[harmonic transition-state theory on RPBE//rev-vdW-DF2] step Rh(acac)(CO)2* → Rh(CH3C(O)CHC(CH2)O)(CO)2* + H* on the (111) surface of rhodium precovered with 5.1 C2H5 species per square nanometre, 1.57 nm² cell, acac: acetylacetonate (remark: the barrier may be too high, as the path starts above the reactants' lowest state; may be too fast, as any rise to the separated fragments isn't counted; the reactant is unbound in this method, so this means little): decadic logarithm of the forward rate coefficient in s⁻¹ at 200 °C = -18.9, decadic logarithm of the forward rate coefficient in s⁻¹ at 300 °C = -13.5, decadic logarithm of the forward rate coefficient in s⁻¹ at 400 °C = -9.6